YNiCu3 [No. 63] / r2SCAN / ⟨q_Bader⟩(Y) 1.67 e / ⟨q_Bader⟩(Ni) -0.41 e / ⟨q_Bader⟩(Cu) -0.42 e
BaNd2PdO5 [No. 127] / r2SCAN / ⟨q_Bader⟩(Ba) 1.55 e / ⟨q_Bader⟩(Nd) 2.14 e / ⟨q_Bader⟩(Pd) 0.74 e / ⟨q_Bader⟩(O) -1.31 e
Pt12Ga3Sn [No. 123] / r2SCAN / ⟨q_Bader⟩(Pt) -0.35 e / ⟨q_Bader⟩(Ga) 0.99 e / ⟨q_Bader⟩(Sn) 1.24 e
BiSnSe [P3m1] / r2SCAN+rVV10 / ⟨q_Bader⟩(Bi) 0.05 e / ⟨q_Bader⟩(Sn) 0.80 e / ⟨q_Bader⟩(Se) -0.86 e
PrVO4 [P21/c] / r2SCAN / ⟨q_Bader⟩(Pr) 2.33 e / ⟨q_Bader⟩(V) 2.25 e / ⟨q_Bader⟩(O) -1.15 e
Sc4IrPd2Sn [No. 166] / r2SCAN / ⟨q_Bader⟩(Sc) 1.56 e / ⟨q_Bader⟩(Ir) -2.30 e / ⟨q_Bader⟩(Pd) -1.39 e / ⟨q_Bader⟩(Sn) -1.16 e
CaN2 [No. 15] / r2SCAN / ⟨q_Bader⟩(Ca) 1.50 e / ⟨q_Bader⟩(N) -0.75 e
BiScO3 [No. 14] / r2SCAN / ⟨q_Bader⟩(Bi) 1.88 e / ⟨q_Bader⟩(Sc) 2.10 e / ⟨q_Bader⟩(O) -1.32 e
CaHfSb2 [R-3m] / r2SCAN+rVV10 / ⟨q_Bader⟩(Ca) 1.39 e / ⟨q_Bader⟩(Hf) 1.65 e / ⟨q_Bader⟩(Sb) -1.52 e
KCd2AtO6 [R3] / r2SCAN / ⟨q_Bader⟩(K) 0.85 e / ⟨q_Bader⟩(Cd) 1.35 e / ⟨q_Bader⟩(At) 3.26 e / ⟨q_Bader⟩(O) -1.14 e
Fe2Cr3O12 [No. 60] / r2SCAN+U / ⟨q_Bader⟩(Fe) 2.05 e / ⟨q_Bader⟩(Cr) 2.25 e / ⟨q_Bader⟩(O) -0.90 e
AsTe5 [No. 65] / r2SCAN+rVV10 / ⟨q_Bader⟩(As) 0.15 e / ⟨q_Bader⟩(Te) -0.03 e
C6H22CuN4O8 [No. 2] / r2SCAN+rVV10 / ⟨q_Bader⟩(N) -1.14 e / ⟨q_Bader⟩(H) 0.40 e / ⟨q_Bader⟩(Cu) 1.08 e / ⟨q_Bader⟩(C) 0.81 e / ⟨q_Bader⟩(O) -1.28 e
Ca3MgPd4 [P4/mmm] / r2SCAN / ⟨q_Bader⟩(Ca) 1.32 e / ⟨q_Bader⟩(Mg) 1.56 e / ⟨q_Bader⟩(Pd) -1.38 e
Ti2TaSb [No. 40] / r2SCAN / ⟨q_Bader⟩(Ti) 0.89 e / ⟨q_Bader⟩(Ta) -0.28 e / ⟨q_Bader⟩(Sb) -1.50 e
TiVWMn [No. 216] / r2SCAN / ⟨q_Bader⟩(Ti) 1.20 e / ⟨q_Bader⟩(V) 0.45 e / ⟨q_Bader⟩(W) -0.99 e / ⟨q_Bader⟩(Mn) -0.66 e